When tricarbonyl(cycloheptatriene)molybdenum adsorbed on W (110), bare (1.13 nm² supercell) is calculated with r2SCAN+rVV10 (remark: the adsorbed molecule has a nearly broken bond), the nearest-neighbor distance from the molecule's Mo to surface W is 2.71 Å, the nearest-neighbor distance from the molecule's C to surface W is 2.13 Å, the nearest-neighbor distance from the molecule's O to surface W is 2.07 Å, the maximum Mo-C bond strain in the molecule on adsorption is 55 % and the q_Bader of the adsorbed molecule is -2.95 e.